Crystal	System	Functional	Remark	Result
Mg_Ga at the Pd(001)/GaN(0001) interface	areal density 1.42 × 10¹⁴ cm⁻²	hybrid DFT (HSE06)	a coarse k-mesh; a lone dopant may differ; an idealized interface; the same calculation in r2SCAN failed its lab check on Si and Ge	change in electron barrier height upon doping 0.17 eV
orthorhombic yttrium orthoaluminate (110) on a hexagonal cobalt (10-11) substrate	-	r2SCAN+rVV10	an idealized interface; this method failed its lab check	static (relaxed-ion) inverse interfacial capacitance -0.4 m²/F; excess equivalent oxide thickness Δt_eq with ions relaxed in the field -0.1 Å
SiH/antimonene heterobilayer	-	r2SCAN+rVV10	-	binding energy E_b 7.35 meV Å⁻²; interlayer distance 2.981 Å; interface dipole -0.058 eV
V3B2/6H-SiC (0001) interface	-	r2SCAN with HSE06 band edges	this method failed its lab check	Schottky barrier Φ_n 0.69 eV; Schottky barrier Φ_p 2.22 eV
hexagonal chromium aluminum carbide (0001) on an orthorhombic strontium metavanadate (100) substrate	-	r2SCAN+rVV10	this method failed a lab check: work of separation	work of separation 1.09 J/m^2
F-43m BN(100) on Fm-3m Ba2MgWO6(100)	-	r2SCAN+rVV10	-	work of separation 2.38 J/m^2; shortest interatomic distance across the interface 1.36 Å; interface dipole 1.00 eV
MnPt3/c-BN (001) interface	-	DFT (r2SCAN)	-	interfacial energy γ 4.98 J/m^2
sodium chloride (001)/zinc (0001) interface	-	r2SCAN+rVV10	this method failed a lab check: a work of adhesion's change between two substrates	work of separation 0.29 J/m^2; min(W_sep, 2γ_metal) 0.29 J/m^2; θ_c 120 degrees
tungsten disilicide (110)/nickel monoaluminide (110) interface	-	r2SCAN+rVV10	-	work of separation 3.49 J/m^2; min(W_sep, 2γ_metal) 3.49 J/m^2; θ_c 42 degrees; interfacial distance 2.14 Å
CuSe2 on Si(110)	-	DFT (r2SCAN)	-	interfacial energy γ 0.13 J/m^2
Fd-3m HfMo2(100) on Pbca ZnAs(100)	-	r2SCAN+rVV10	-	shortest interatomic distance across the interface 2.48 Å; interface dipole -1.49 eV
Dy on ZnSe(001)	-	DFT (r2SCAN)	-	interfacial energy γ -3.36 J/m^2
F-43m GaN(110) on R-3m RbSmSe2(10-14)	-	r2SCAN+rVV10 with HSE06 band edges	4f levels left out	valence band step from RbSmSe2 to GaN -0.21 eV; conduction band step from RbSmSe2 to GaN 0.28 eV
cubic tantalum carbide (100)/rhombohedral Ga3PO7 (11-20) interface	-	r2SCAN+rVV10 with HSE06 band edges	this method failed a lab check: a barrier's change between two metals on one substrate	Schottky barrier Φ_n 1.53 eV; Schottky barrier Φ_p 3.94 eV
P-3m1 Co2AlSi2(01-11) on Fd-3m SrPd2(110)	-	r2SCAN+rVV10	-	work of separation 2.68 J/m^2; shortest interatomic distance across the interface 2.27 Å; contact potential difference 0.83 eV
rhombohedral RbDyO2 (10-11) on a cubic zinc selenide (110) substrate	-	r2SCAN+rVV10	-	work of separation 0.77 J/m^2; shortest interatomic distance across the interface 1.88 Å; interface dipole -2.87 eV